Relaxed structures from a DFT study of the As vacancy at the Ga core of the Lomer edge dislocation in GaAs (F-43m)

They can include metastable forms and reference structures, such as a clean host or a free molecule. Learned potentials proposed many of the starting structures, and made any amorphous part.

The defect in the dipole's cell (As279Ga280, net moment 1 μB), relaxed in r2SCAN:
559
Lattice="19.9079 -20.1493 -2.0116 19.9108 20.1493 1.9971 0 0 16.0337" pbc="T T T"
Ga 19.966 -18.005 -0.005
As 22.081 -16.591 -0.017
As 18.085 -16.512 -0.008
Ga 20.443 -12.252 -0.01
Ga 24.446 -12.315 -0.014
Ga 16.541 -12.128 -0.007
Ga 12.633 -11.97 -0.005
As 26.523 -10.909 -0.013
As 22.466 -10.831 -0.011
As 10.617 -10.664 -0.004
As 14.633 -10.66 -0.006
As 18.533 -10.75 -0.008
Ga 8.622 -6.661 -0.003
Ga 12.568 -6.626 -0.005
Ga 16.479 -6.539 -0.006
Ga 20.362 -6.475 -0.009
Ga 24.376 -6.478 -0.01
Ga 28.464 -6.391 -0.011
Ga 32.572 -6.39 -0.011
As 10.576 -5.309 -0.004
As 6.716 -5.208 -0.004
As 14.481 -5.189 -0.005
As 18.348 -5.028 -0.007
As 22.316 -5.031 -0.009
As 26.354 -4.983 -0.01
As 34.679 -4.983 -0.012
As 30.518 -4.863 -0.011
Ga 4.907 -1.274 -0.002
Ga 11.778 -1.08 -0.005
Ga 1.474 -0.778 -0.001
Ga 15.69 -0.795 -0.006
Ga 19.702 -0.739 -0.008
Ga 23.735 -0.701 -0.009
Ga 37.302 -0.707 -0.014
Ga 9.292 -0.597 -0.011
Ga 27.824 -0.623 -0.011
Ga 33.225 -0.623 -0.013
Ga 8.432 1.641 1.756
Ga 10.513 -3.885 1.931
As 8.71 -2.289 1.888
As 6.376 3.304 1.94
As 19.546 -19.404 1.997
Ga 22.274 -15.156 1.985
Ga 18.296 -15.091 1.995
As 24.389 -13.797 1.97
As 20.341 -13.681 1.991
As 16.48 -13.51 1.997
Ga 18.523 -9.351 1.995
Ga 22.457 -9.38 1.992
Ga 26.502 -9.414 1.989
Ga 10.613 -9.317 1.997
Ga 14.612 -9.306 1.995
As 8.604 -8.003 2
As 12.607 -7.982 1.992
As 16.569 -7.916 1.994
As 20.472 -7.903 1.994
As 24.466 -7.942 1.993
As 28.51 -7.889 1.993
Ga 6.878 -3.822 1.977
Ga 14.334 -3.802 1.978
Ga 18.147 -3.616 1.998
Ga 22.127 -3.599 1.996
Ga 26.218 -3.527 1.994
Ga 34.811 -3.528 1.993
Ga 30.516 -3.369 1.993
As 12.381 -2.427 1.968
As 16.097 -2.194 1.996
As 20.045 -2.147 1.997
As 24.058 -2.122 1.996
As 36.968 -2.122 1.993
As 28.221 -2.027 1.994
As 32.816 -2.025 1.992
Ga 13.098 1.956 2.003
Ga 4.121 2.087 2.025
Ga 17.209 2.106 1.999
Ga 21.21 2.146 1.996
Ga 25.141 2.205 1.996
Ga 35.93 2.208 1.991
Ga 28.801 2.683 1.993
Ga 32.268 2.684 1.993
As 10.737 3.116 1.998
As 15.045 3.483 2.005
As 19.125 3.588 1.999
As 23.084 3.638 1.997
As 26.78 3.934 1.994
As 34.29 3.937 1.992
As 30.534 4.28 1.993
Ga 8.615 7.685 1.989
Ga 12.653 7.719 2.004
Ga 16.72 7.862 2
Ga 20.712 7.9 1.997
Ga 24.605 8.01 1.995
Ga 28.517 8.175 1.994
As 10.623 9.227 2
As 14.642 9.266 2.002
As 18.694 9.332 1.999
As 22.618 9.399 1.996
As 26.51 9.476 1.994
Ga 20.739 13.641 1.997
Ga 24.638 13.587 1.995
Ga 16.747 13.669 1.999
As 18.802 15.108 1.998
As 22.744 15.071 1.996
As 5.006 -2.338 2.124
As 10.574 -5.266 3.945
Ga 6.454 4.814 3.948
Ga 19.946 -18.001 4.002
As 22.041 -16.568 3.999
As 18.071 -16.505 4.002
Ga 20.441 -12.253 3.995
Ga 24.449 -12.323 3.98
Ga 16.54 -12.128 4
Ga 12.632 -11.968 4.002
As 26.517 -10.908 3.993
As 22.468 -10.837 3.99
As 10.618 -10.66 4.002
As 14.633 -10.658 3.998
As 18.533 -10.749 3.998
Ga 8.639 -6.648 3.997
Ga 12.556 -6.604 3.973
Ga 16.475 -6.536 3.991
Ga 20.365 -6.481 4.001
Ga 24.377 -6.482 3.998
Ga 28.464 -6.393 3.998
Ga 32.573 -6.389 3.998
As 6.737 -5.194 3.987
As 14.48 -5.179 3.982
As 18.352 -5.033 4
As 22.318 -5.033 4
As 26.355 -4.985 3.998
As 34.682 -4.983 3.998
As 30.519 -4.864 3.998
Ga 9.352 -1.231 4.017
Ga 11.795 -1.196 4.007
Ga 1.523 -0.75 4.012
Ga 5.551 -0.794 4.039
Ga 15.673 -0.806 4.005
Ga 19.696 -0.741 4.002
Ga 23.733 -0.701 4
Ga 37.313 -0.7 3.995
Ga 27.823 -0.623 3.999
Ga 33.228 -0.622 3.997
As 7.728 0.542 3.962
As 13.483 0.542 3.998
As 3.659 0.689 4.012
As 17.563 0.697 4.002
As 21.594 0.744 4.001
As 25.629 0.815 4.001
As 35.426 0.821 3.995
As 29.287 1.344 3.998
As 31.774 1.347 3.997
Ga 10.661 4.629 4
Ga 14.857 4.916 4.008
Ga 18.901 5.01 4.003
Ga 22.863 5.054 4.001
Ga 26.689 5.308 3.998
Ga 34.377 5.312 3.996
Ga 30.533 5.581 3.997
As 8.603 6.178 3.992
As 12.68 6.219 4.01
As 16.815 6.416 4.007
As 20.828 6.479 4.002
As 24.675 6.634 3.999
As 28.524 6.841 3.998
As 32.54 6.844 3.996
Ga 10.616 10.731 4.004
Ga 14.641 10.75 4.007
Ga 18.68 10.77 4.005
Ga 22.613 10.79 4.001
Ga 26.52 10.822 3.998
As 16.673 12.214 4.006
As 20.658 12.233 4.006
As 24.566 12.22 3.998
As 12.626 12.263 4.005
Ga 22.872 16.425 4.039
Ga 18.974 16.536 4.004
As 21.052 17.981 4.011
As 19.547 -19.404 6.006
Ga 18.285 -15.085 6.007
Ga 22.254 -15.146 6.005
As 24.347 -13.752 6.004
As 20.326 -13.67 6.006
As 16.471 -13.502 6.009
Ga 22.464 -9.393 6.003
Ga 26.501 -9.419 6.003
Ga 10.62 -9.311 6.003
Ga 14.608 -9.298 5.994
Ga 18.522 -9.35 6.001
As 8.613 -7.995 6.001
As 12.607 -7.966 5.982
As 16.569 -7.911 5.998
As 20.479 -7.911 6.004
As 24.467 -7.945 6.003
As 28.509 -7.892 6.002
Ga 10.611 -4.013 6.003
Ga 6.843 -3.864 6.012
Ga 14.377 -3.841 6.004
Ga 18.16 -3.621 6.005
Ga 22.133 -3.601 6.004
Ga 26.221 -3.528 6.003
Ga 34.821 -3.525 6.001
Ga 30.52 -3.369 6.002
As 8.781 -2.509 6.019
As 12.43 -2.489 5.999
As 5.111 -2.223 6.015
As 16.113 -2.205 6.005
As 20.053 -2.149 6.005
As 24.062 -2.122 6.004
As 36.983 -2.12 6
As 28.223 -2.028 6.002
As 32.822 -2.026 6.001
Ga 8.181 1.903 5.991
Ga 13.059 1.913 6.005
Ga 4.052 2.095 6.016
Ga 17.19 2.101 6.006
Ga 21.201 2.146 6.005
Ga 25.137 2.206 6.005
Ga 35.922 2.21 6
Ga 28.798 2.683 6.002
Ga 32.263 2.685 6.002
As 10.627 3.099 6.003
As 6.24 3.454 6.008
As 15.005 3.468 6.008
As 19.109 3.585 6.006
As 23.077 3.638 6.005
As 26.776 3.935 6.003
As 34.284 3.94 6.001
As 30.53 4.282 6.002
Ga 8.605 7.689 6
Ga 12.645 7.715 6.012
Ga 16.717 7.864 6.011
Ga 20.711 7.9 6.006
Ga 24.606 8.011 6.004
Ga 28.518 8.178 6.001
As 10.618 9.226 6.007
As 14.637 9.264 6.012
As 18.692 9.332 6.011
As 22.618 9.397 6.004
As 26.51 9.477 6.003
Ga 20.74 13.639 6.021
Ga 24.656 13.599 5.993
Ga 16.752 13.673 6.01
As 18.808 15.111 6.011
As 22.747 15.061 6.045
Ga 19.946 -18.001 8.01
As 22.042 -16.569 8.011
As 18.071 -16.506 8.01
Ga 24.448 -12.323 8.028
Ga 20.437 -12.249 8.014
Ga 16.531 -12.114 8.012
Ga 12.633 -11.961 8.012
As 26.517 -10.908 8.013
As 22.466 -10.836 8.017
As 10.621 -10.65 8.012
As 18.528 -10.742 8.012
As 14.624 -10.638 8.011
Ga 8.638 -6.664 8.013
Ga 12.595 -6.657 8.011
Ga 16.491 -6.549 8.01
Ga 20.371 -6.482 8.007
Ga 24.379 -6.482 8.008
Ga 28.466 -6.393 8.006
Ga 32.576 -6.389 8.005
As 10.614 -5.345 8.012
As 6.722 -5.227 8.013
As 14.498 -5.204 8.011
As 18.359 -5.036 8.009
As 22.322 -5.034 8.008
As 26.357 -4.985 8.006
As 34.687 -4.982 8.004
As 30.521 -4.864 8.005
Ga 9.398 -1.221 8.012
Ga 11.832 -1.225 8.012
Ga 5.553 -0.824 8.016
Ga 15.682 -0.815 8.01
Ga 1.533 -0.741 8.017
Ga 19.698 -0.743 8.009
Ga 23.733 -0.701 8.008
Ga 37.317 -0.699 8.003
Ga 27.823 -0.623 8.007
Ga 33.23 -0.622 8.005
As 7.744 0.531 8.015
As 13.488 0.536 8.011
As 3.672 0.688 8.017
As 17.563 0.697 8.009
As 21.594 0.744 8.008
As 25.628 0.815 8.008
As 35.427 0.821 8.003
As 29.286 1.344 8.006
As 31.773 1.346 8.005
Ga 10.623 4.616 8.014
Ga 6.405 4.9 8.016
Ga 14.838 4.907 8.011
Ga 18.894 5.009 8.01
Ga 22.861 5.055 8.009
Ga 26.689 5.31 8.007
Ga 34.373 5.316 8.005
Ga 30.531 5.584 8.006
As 8.586 6.195 8.014
As 12.657 6.206 8.013
As 16.801 6.407 8.01
As 20.824 6.478 8.01
As 24.674 6.635 8.009
As 28.523 6.846 8.008
As 32.537 6.85 8.006
Ga 10.613 10.729 8.014
Ga 14.643 10.753 8.013
Ga 18.682 10.771 8.016
Ga 22.622 10.794 8.004
Ga 26.527 10.828 8.003
As 16.676 12.215 8.013
As 20.662 12.231 8.022
As 24.574 12.226 7.999
As 12.625 12.262 8.013
Ga 19 16.548 8.012
Ga 22.969 16.521 8.015
As 21.081 17.996 8.013
As 19.546 -19.405 10.014
Ga 22.273 -15.154 10.024
Ga 18.293 -15.086 10.014
As 24.389 -13.798 10.038
As 20.339 -13.679 10.017
As 16.477 -13.504 10.013
Ga 22.456 -9.38 10.016
Ga 26.503 -9.415 10.016
Ga 10.62 -9.311 10.022
Ga 14.607 -9.297 10.028
Ga 18.52 -9.348 10.019
As 8.613 -7.995 10.025
As 12.606 -7.966 10.041
As 16.567 -7.91 10.023
As 20.473 -7.904 10.015
As 24.467 -7.943 10.013
As 28.511 -7.89 10.011
Ga 10.612 -4.014 10.02
Ga 6.843 -3.864 10.013
Ga 14.377 -3.841 10.018
Ga 18.16 -3.621 10.013
Ga 22.132 -3.601 10.012
Ga 26.221 -3.527 10.011
Ga 34.821 -3.525 10.008
Ga 30.52 -3.369 10.009
As 8.782 -2.51 10.003
As 12.43 -2.489 10.025
As 5.112 -2.223 10.016
As 16.113 -2.204 10.015
As 20.053 -2.149 10.013
As 24.062 -2.122 10.012
As 36.983 -2.12 10.007
As 28.223 -2.028 10.01
As 32.823 -2.026 10.008
Ga 8.181 1.902 10.041
Ga 13.059 1.913 10.018
Ga 4.052 2.095 10.018
Ga 17.189 2.1 10.013
Ga 21.201 2.145 10.013
Ga 25.137 2.206 10.012
Ga 35.922 2.211 10.007
Ga 28.798 2.683 10.01
Ga 32.263 2.685 10.009
As 10.627 3.099 10.025
As 6.241 3.453 10.023
As 15.004 3.468 10.015
As 19.109 3.585 10.013
As 23.077 3.637 10.013
As 26.776 3.935 10.011
As 34.283 3.94 10.008
As 30.53 4.282 10.01
Ga 8.605 7.689 10.028
Ga 12.644 7.714 10.014
Ga 16.715 7.86 10.012
Ga 20.716 7.904 10.012
Ga 24.611 8.016 10.011
Ga 28.522 8.184 10.01
As 10.618 9.225 10.02
As 14.637 9.262 10.013
As 18.691 9.325 10.013
As 22.624 9.403 10.011
As 26.516 9.485 10.011
Ga 24.643 13.583 10.011
Ga 16.759 13.676 10.016
Ga 20.766 13.669 10.014
As 18.817 15.117 10.015
As 22.78 15.104 10.013
Ga 19.965 -18.004 12.014
As 22.08 -16.591 12.025
As 18.085 -16.509 12.017
Ga 20.443 -12.251 12.02
Ga 24.446 -12.315 12.021
Ga 16.541 -12.127 12.021
Ga 12.633 -11.968 12.021
As 26.523 -10.909 12.019
As 22.466 -10.831 12.019
As 10.619 -10.66 12.023
As 14.633 -10.658 12.024
As 18.533 -10.749 12.021
Ga 8.639 -6.648 12.029
Ga 12.556 -6.605 12.05
Ga 16.474 -6.535 12.029
Ga 20.363 -6.476 12.019
Ga 24.377 -6.479 12.016
Ga 28.465 -6.391 12.015
Ga 32.574 -6.389 12.013
As 6.736 -5.195 12.038
As 14.48 -5.179 12.04
As 18.35 -5.03 12.02
As 22.317 -5.032 12.017
As 26.355 -4.984 12.015
As 34.682 -4.983 12.011
As 30.52 -4.863 12.014
Ga 9.352 -1.233 12.006
Ga 11.794 -1.196 12.017
Ga 1.523 -0.751 12.021
Ga 5.553 -0.794 11.991
Ga 15.672 -0.806 12.016
Ga 19.696 -0.741 12.016
Ga 23.733 -0.701 12.016
Ga 37.313 -0.7 12.011
Ga 27.822 -0.623 12.014
Ga 33.229 -0.622 12.013
As 13.482 0.542 12.025
As 3.66 0.688 12.021
As 17.563 0.697 12.016
As 21.594 0.743 12.016
As 25.629 0.815 12.016
As 35.426 0.821 12.011
As 29.286 1.344 12.014
As 31.774 1.347 12.013
Ga 10.66 4.626 12.028
Ga 14.856 4.915 12.014
Ga 18.902 5.01 12.016
Ga 22.865 5.055 12.016
Ga 26.691 5.31 12.014
Ga 34.377 5.316 12.012
Ga 30.534 5.584 12.013
As 8.603 6.177 12.036
As 12.679 6.217 12.016
As 16.814 6.414 12.015
As 20.83 6.48 12.016
As 24.677 6.636 12.014
As 28.526 6.846 12.013
As 32.541 6.849 12.012
Ga 10.617 10.731 12.023
Ga 14.643 10.75 12.017
Ga 18.681 10.768 12.012
Ga 22.621 10.793 12.019
Ga 26.526 10.828 12.019
As 16.676 12.214 12.017
As 20.661 12.229 12.004
As 24.573 12.226 12.023
As 12.627 12.263 12.02
Ga 19 16.548 12.018
Ga 22.969 16.521 12.011
As 21.081 17.996 12.015
As 10.574 -5.267 12.078
As 7.729 0.542 12.07
Ga 6.454 4.811 12.085
As 5.006 -2.339 13.906
As 19.531 -19.401 14.021
Ga 22.277 -15.152 14.021
Ga 18.297 -15.091 14.022
As 24.379 -13.778 14.02
As 20.341 -13.682 14.021
As 16.48 -13.511 14.024
Ga 18.523 -9.35 14.024
Ga 22.458 -9.379 14.021
Ga 26.503 -9.414 14.019
Ga 10.614 -9.317 14.028
Ga 14.612 -9.306 14.026
As 8.604 -8.003 14.026
As 12.607 -7.982 14.031
As 16.569 -7.915 14.026
As 20.473 -7.903 14.022
As 24.467 -7.941 14.02
As 28.511 -7.89 14.019
Ga 6.878 -3.824 14.048
Ga 14.335 -3.803 14.044
Ga 18.146 -3.614 14.022
Ga 22.126 -3.598 14.02
Ga 26.219 -3.526 14.019
Ga 34.811 -3.528 14.017
Ga 30.517 -3.369 14.018
As 16.096 -2.194 14.025
As 20.044 -2.147 14.022
As 24.058 -2.121 14.02
As 36.968 -2.123 14.013
As 28.221 -2.027 14.019
As 32.817 -2.026 14.017
Ga 13.097 1.956 14.02
Ga 4.122 2.088 14.008
Ga 17.209 2.106 14.019
Ga 21.21 2.146 14.02
Ga 25.142 2.206 14.02
Ga 35.93 2.21 14.014
Ga 28.802 2.684 14.018
Ga 32.268 2.685 14.016
As 10.737 3.114 14.031
As 15.045 3.483 14.018
As 19.125 3.589 14.02
As 23.085 3.639 14.02
As 26.78 3.936 14.018
As 34.29 3.939 14.016
As 30.535 4.282 14.017
Ga 8.615 7.685 14.039
Ga 12.653 7.718 14.021
Ga 16.72 7.862 14.021
Ga 20.713 7.9 14.021
Ga 24.607 8.011 14.019
Ga 28.519 8.178 14.019
As 10.623 9.227 14.027
As 14.642 9.265 14.022
As 18.694 9.331 14.02
As 22.619 9.397 14.02
As 26.511 9.477 14.019
Ga 20.739 13.637 14.006
Ga 24.655 13.598 14.029
Ga 16.751 13.671 14.022
As 18.807 15.11 14.018
As 22.747 15.06 13.98
Ga 10.515 -3.888 14.092
As 12.382 -2.428 14.056
As 8.711 -2.294 14.134
As 6.38 3.299 14.092
Ga 8.435 1.628 14.283
As 13.528 0.585 16.029
As 3.64 0.712 16.033
As 17.578 0.705 16.026
As 21.6 0.744 16.025
As 25.631 0.815 16.025
As 35.423 0.822 16.019
As 29.288 1.344 16.022
As 31.774 1.348 16.021
Ga 10.703 4.635 16.031
Ga 6.422 4.831 16.031
Ga 14.867 4.913 16.028
Ga 18.906 5.009 16.026
Ga 22.866 5.054 16.025
Ga 26.69 5.308 16.023
Ga 34.378 5.312 16.021
Ga 30.534 5.581 16.022
As 8.608 6.167 16.031
As 12.697 6.229 16.03
As 16.821 6.417 16.027
As 20.831 6.48 16.026
As 24.677 6.634 16.024
As 28.525 6.841 16.023
As 32.541 6.844 16.021
Ga 10.618 10.732 16.03
Ga 14.642 10.749 16.028
Ga 18.68 10.769 16.026
Ga 22.614 10.79 16.024
Ga 26.52 10.822 16.024
As 16.673 12.213 16.027
As 20.659 12.232 16.021
As 24.566 12.22 16.025
As 12.627 12.264 16.029
Ga 22.872 16.424 15.986
Ga 18.974 16.535 16.025
As 21.052 17.98 16.016
